{"compound": "nitrogen–iron neutral-atom pair in isolation", "system": "lowest-energy electronic solution found, vs. two non-interacting atoms", "method": "scalar-relativistic r²SCAN", "remark": "not checked against measurements", "interaction energy at a separation of 0.125 Å [eV]": 8952.5, "interaction energy at a separation of 0.15 Å [eV]": 6508.0, "interaction energy at a separation of 0.2 Å [eV]": 3713.0, "interaction energy at a separation of 0.25 Å [eV]": 2286.6, "interaction energy at a separation of 0.3 Å [eV]": 1503.8, "interaction energy at a separation of 0.35 Å [eV]": 1042.9}
{"compound": "silicon–strontium neutral-atom pair in isolation", "system": "lowest-energy electronic solution found, vs. two non-interacting atoms", "method": "scalar-relativistic LDA", "remark": "not checked against measurements", "interaction energy at a separation of 1.8 Å [eV]": 3.877, "interaction energy at a separation of 2 Å [eV]": 1.336, "interaction energy at a separation of 2.2 Å [eV]": -0.085, "interaction energy at a separation of 2.4 Å [eV]": -1.101, "interaction energy at a separation of 2.6 Å [eV]": -1.738}
{"compound": "cesium–tungsten neutral-atom pair in isolation", "system": "lowest-energy electronic solution found, vs. two non-interacting atoms", "method": "scalar-relativistic LDA", "remark": "not checked against measurements; lacks spin-orbit coupling, which matters here", "interaction energy at a separation of 1.2 Å [eV]": 135.2, "interaction energy at a separation of 1.3 Å [eV]": 90.13, "interaction energy at a separation of 1.4 Å [eV]": 59.74, "interaction energy at a separation of 1.5 Å [eV]": 39.46, "interaction energy at a separation of 1.6 Å [eV]": 25.92, "interaction energy at a separation of 1.8 Å [eV]": 10.53}
{"compound": "chlorine–cobalt neutral-atom pair in isolation", "system": "lowest-energy electronic solution found, vs. two non-interacting atoms", "method": "scalar-relativistic PBE0", "remark": "not checked against measurements", "interaction energy at a separation of 0.5 Å [eV]": 879.7, "interaction energy at a separation of 0.6 Å [eV]": 503.8, "interaction energy at a separation of 0.7 Å [eV]": 277.6, "interaction energy at a separation of 0.8 Å [eV]": 155.9, "interaction energy at a separation of 0.9 Å [eV]": 92.43, "interaction energy at a separation of 1 Å [eV]": 57.77}
{"compound": "arsenic–gold neutral-atom pair in isolation", "system": "lowest-energy electronic solution found, vs. two non-interacting atoms", "method": "scalar-relativistic MP2", "remark": "not checked against measurements", "interaction energy at a separation of 1.1 Å [eV]": 133.2, "interaction energy at a separation of 1.2 Å [eV]": 82.56, "interaction energy at a separation of 1.3 Å [eV]": 51.01, "interaction energy at a separation of 1.4 Å [eV]": 31.13, "interaction energy at a separation of 1.5 Å [eV]": 18.48, "interaction energy at a separation of 1.6 Å [eV]": 10.39}
{"compound": "vanadium–antimony neutral-atom pair in isolation", "system": "lowest-energy electronic solution found, vs. two non-interacting atoms", "method": "scalar-relativistic Hartree-Fock", "remark": "not checked against measurements", "interaction energy at a separation of 0.6 Å [eV]": 1069.4, "interaction energy at a separation of 0.7 Å [eV]": 621.3, "interaction energy at a separation of 0.8 Å [eV]": 387.9, "interaction energy at a separation of 0.9 Å [eV]": 255.8, "interaction energy at a separation of 1 Å [eV]": 173.9, "interaction energy at a separation of 1.1 Å [eV]": 117.7}
{"compound": "boron–carbon neutral-atom pair in isolation", "system": "lowest-energy electronic solution found, vs. two non-interacting atoms", "method": "scalar-relativistic ωB97M-V", "remark": "not checked against measurements", "interaction energy at a separation of 0.25 Å [eV]": 505.7, "interaction energy at a separation of 0.3 Å [eV]": 336.7, "interaction energy at a separation of 0.35 Å [eV]": 233.6, "interaction energy at a separation of 0.4 Å [eV]": 168.3, "interaction energy at a separation of 0.45 Å [eV]": 125.4, "interaction energy at a separation of 0.5 Å [eV]": 96.02}
{"compound": "carbon–fluorine neutral-atom pair in isolation", "system": "lowest-energy electronic solution found, vs. two non-interacting atoms", "method": "scalar-relativistic LDA", "remark": "not checked against measurements", "interaction energy at a separation of 0.6 Å [eV]": 70.93, "interaction energy at a separation of 0.7 Å [eV]": 31.94, "interaction energy at a separation of 0.8 Å [eV]": 11.65, "interaction energy at a separation of 0.9 Å [eV]": 1.225, "interaction energy at a separation of 1 Å [eV]": -3.946, "interaction energy at a separation of 1.1 Å [eV]": -6.296}
{"compound": "an isolated pair of neutral O and Y atoms", "system": "lowest electronic state found, relative to the separate atoms", "method": "scalar-relativistic PBE0", "remark": "not checked against measurements", "interaction energy at a separation of 1 Å [eV]": 38.23, "interaction energy at a separation of 1.1 Å [eV]": 19.74, "interaction energy at a separation of 1.2 Å [eV]": 8.667, "interaction energy at a separation of 1.3 Å [eV]": 1.820, "interaction energy at a separation of 1.4 Å [eV]": -2.459, "interaction energy at a separation of 1.5 Å [eV]": -5.058}
{"compound": "neon–calcium neutral-atom pair in isolation", "system": "lowest-energy electronic solution found, vs. two non-interacting atoms", "method": "scalar-relativistic Hartree-Fock", "remark": "not checked against measurements", "interaction energy at a separation of 1.5 Å [eV]": 7.656, "interaction energy at a separation of 1.6 Å [eV]": 5.120, "interaction energy at a separation of 1.8 Å [eV]": 2.382, "interaction energy at a separation of 2 Å [eV]": 1.238, "interaction energy at a separation of 2.2 Å [eV]": 0.752, "interaction energy at a separation of 2.4 Å [eV]": 0.521}
{"compound": "krypton–platinum neutral-atom pair in isolation", "system": "lowest-energy electronic solution found, vs. two non-interacting atoms", "method": "scalar-relativistic CCSD(T)", "remark": "not checked against measurements", "interaction energy at a separation of 0.5 Å [eV]": 3304.3, "interaction energy at a separation of 0.6 Å [eV]": 1749.5, "interaction energy at a separation of 0.7 Å [eV]": 1006.0, "interaction energy at a separation of 0.8 Å [eV]": 608.3, "interaction energy at a separation of 0.9 Å [eV]": 373.6, "interaction energy at a separation of 1 Å [eV]": 230.9}
{"compound": "boron–niobium neutral-atom pair in isolation", "system": "lowest-energy electronic solution found, vs. two non-interacting atoms", "method": "scalar-relativistic LDA", "remark": "not checked against measurements", "interaction energy at a separation of 1.5 Å [eV]": -2.195, "interaction energy at a separation of 1.6 Å [eV]": -3.304}
{"compound": "sodium–tantalum neutral-atom pair in isolation", "system": "lowest-energy electronic solution found, vs. two non-interacting atoms", "method": "scalar-relativistic PBE0", "remark": "not checked against measurements; lacks spin-orbit coupling, which matters here", "interaction energy at a separation of 2.6 Å [eV]": -0.477}
{"compound": "selenium–bismuth neutral-atom pair in isolation", "system": "lowest-energy electronic solution found, vs. two non-interacting atoms", "method": "scalar-relativistic r²SCAN", "remark": "not checked against measurements", "interaction energy at a separation of 0.35 Å [eV]": 9682.8, "interaction energy at a separation of 0.4 Å [eV]": 6696.8, "interaction energy at a separation of 0.45 Å [eV]": 4727.5, "interaction energy at a separation of 0.5 Å [eV]": 3372.6, "interaction energy at a separation of 0.6 Å [eV]": 1821.4, "interaction energy at a separation of 0.7 Å [eV]": 1062.9}
{"compound": "an isolated pair of neutral C and Zn atoms", "system": "lowest electronic state found, relative to the separate atoms", "method": "scalar-relativistic Hartree-Fock", "remark": "not checked against measurements", "interaction energy at a separation of 0.125 Å [eV]": 8706.0, "interaction energy at a separation of 0.15 Å [eV]": 6294.6, "interaction energy at a separation of 0.2 Å [eV]": 3565.2, "interaction energy at a separation of 0.25 Å [eV]": 2200.3, "interaction energy at a separation of 0.3 Å [eV]": 1460.0, "interaction energy at a separation of 0.35 Å [eV]": 1022.9}
{"compound": "potassium–vanadium neutral-atom pair in isolation", "system": "lowest-energy electronic solution found, vs. two non-interacting atoms", "method": "scalar-relativistic r²SCAN", "remark": "not checked against measurements; r2SCAN's free V atom has a configuration that isn't the lowest in CCSD(T)", "interaction energy at a separation of 1.4 Å [eV]": 15.99, "interaction energy at a separation of 1.5 Å [eV]": 10.65, "interaction energy at a separation of 1.6 Å [eV]": 7.086, "interaction energy at a separation of 1.8 Å [eV]": 3.220, "interaction energy at a separation of 2 Å [eV]": 1.505, "interaction energy at a separation of 2.2 Å [eV]": 0.666}
{"compound": "yttrium–lead neutral-atom pair in isolation", "system": "lowest-energy electronic solution found, vs. two non-interacting atoms", "method": "scalar-relativistic CCSD(T)", "remark": "not checked against measurements", "interaction energy at a separation of 1 Å [eV]": 289.1}
{"compound": "chlorine–rhenium neutral-atom pair in isolation", "system": "lowest-energy electronic solution found, vs. two non-interacting atoms", "method": "scalar-relativistic PBE0", "remark": "not checked against measurements; lacks spin-orbit coupling, which matters here", "interaction energy at a separation of 1 Å [eV]": 131.8, "interaction energy at a separation of 1.1 Å [eV]": 83.14, "interaction energy at a separation of 1.2 Å [eV]": 52.18, "interaction energy at a separation of 1.3 Å [eV]": 32.64, "interaction energy at a separation of 1.4 Å [eV]": 19.99, "interaction energy at a separation of 1.5 Å [eV]": 11.37}
{"compound": "germanium–lanthanum neutral-atom pair in isolation", "system": "lowest-energy electronic solution found, vs. two non-interacting atoms", "method": "scalar-relativistic LDA", "remark": "not checked against measurements", "interaction energy at a separation of 0.3 Å [eV]": 10507.3, "interaction energy at a separation of 0.35 Å [eV]": 7116.2, "interaction energy at a separation of 0.4 Å [eV]": 4911.4, "interaction energy at a separation of 0.45 Å [eV]": 3443.3, "interaction energy at a separation of 0.5 Å [eV]": 2496.3, "interaction energy at a separation of 0.6 Å [eV]": 1407.5}
{"compound": "neon–ruthenium neutral-atom pair in isolation", "system": "lowest-energy electronic solution found, vs. two non-interacting atoms", "method": "scalar-relativistic CCSD(T)", "remark": "not checked against measurements", "interaction energy at a separation of 1.2 Å [eV]": 28.95, "interaction energy at a separation of 1.3 Å [eV]": 18.79, "interaction energy at a separation of 1.4 Å [eV]": 12.31, "interaction energy at a separation of 1.5 Å [eV]": 8.108, "interaction energy at a separation of 1.6 Å [eV]": 5.385, "interaction energy at a separation of 1.8 Å [eV]": 2.666}
{"compound": "boron–oxygen neutral-atom pair in isolation", "system": "lowest-energy electronic solution found, vs. two non-interacting atoms", "method": "scalar-relativistic r²SCAN", "remark": "not checked against measurements", "interaction energy at a separation of 0.25 Å [eV]": 628.1, "interaction energy at a separation of 0.3 Å [eV]": 421.8, "interaction energy at a separation of 0.35 Å [eV]": 298.7, "interaction energy at a separation of 0.4 Å [eV]": 221.3, "interaction energy at a separation of 0.45 Å [eV]": 168.3, "interaction energy at a separation of 0.5 Å [eV]": 126.8}
{"compound": "silver–cadmium neutral-atom pair in isolation", "system": "lowest-energy electronic solution found, vs. two non-interacting atoms", "method": "scalar-relativistic r²SCAN", "remark": "not checked against measurements", "interaction energy at a separation of 0.35 Å [eV]": 8727.4, "interaction energy at a separation of 0.4 Å [eV]": 6008.5, "interaction energy at a separation of 0.45 Å [eV]": 4331.5, "interaction energy at a separation of 0.5 Å [eV]": 3219.9, "interaction energy at a separation of 0.6 Å [eV]": 1838.5, "interaction energy at a separation of 0.7 Å [eV]": 1050.3}
{"compound": "titanium–gallium neutral-atom pair in isolation", "system": "lowest-energy electronic solution found, vs. two non-interacting atoms", "method": "scalar-relativistic r²SCAN", "remark": "not checked against measurements; r2SCAN's free Ti atom has a configuration that isn't the lowest in CCSD(T)", "interaction energy at a separation of 0.9 Å [eV]": 147.4, "interaction energy at a separation of 1 Å [eV]": 94.90, "interaction energy at a separation of 1.1 Å [eV]": 61.21, "interaction energy at a separation of 1.2 Å [eV]": 39.31, "interaction energy at a separation of 1.3 Å [eV]": 25.47, "interaction energy at a separation of 1.4 Å [eV]": 16.65}
{"compound": "cesium–mercury neutral-atom pair in isolation", "system": "lowest-energy electronic solution found, vs. two non-interacting atoms", "method": "scalar-relativistic MP2", "remark": "not checked against measurements", "interaction energy at a separation of 1.6 Å [eV]": 34.31, "interaction energy at a separation of 1.8 Å [eV]": 17.33, "interaction energy at a separation of 2 Å [eV]": 9.233, "interaction energy at a separation of 2.2 Å [eV]": 5.158, "interaction energy at a separation of 2.4 Å [eV]": 2.989, "interaction energy at a separation of 2.6 Å [eV]": 1.768}